| crystal | symmetry | case | method | computed band gap [eV] |
|---|---|---|---|---|
| GaPOS3 | P1 | +2.4% uniaxial strain along [001], other dimensions held | DD-r2SCANH | 5.0 |